Computed values

We ran DFT-r2SCAN on a neutral vacant O site (VO) in magnesium oxide (F-43m, cubic) (32-atom cell) and found that its average nearest-neighbor outward relaxation at the defect site is 0.011 Å and its largest displacement magnitude among host-lattice atoms is 0.011 Å.